crystal; space group; theory; remark; ΔE_mix vs. Fm-3m YN and Fm-3m AlN [meV per atom]
AlYN2; No. 123; AM05; doubtful: it includes the strain energy of another functional's geometry; 474.7